Computed values

Compound  System  Theory  Result
gaseous WCl5(SH)  name: pentachloro(sulfanyl)tungsten  ωB97M-V//ωB97X-D3(BJ)  change in the cation's energy on relaxing from the neutral's geometry -0.89 eV; change in the anion's energy on relaxing from the neutral's geometry -0.36 eV
gaseous Zr(CH2tBu)Cl3  name: trichloro(neopentyl)zirconium  ωB97M-V//ωB97X-D3(BJ)  change in the cation's energy on relaxing from the neutral's geometry (the cation is rearranged) -0.88 eV; change in the anion's energy on relaxing from the neutral's geometry -0.51 eV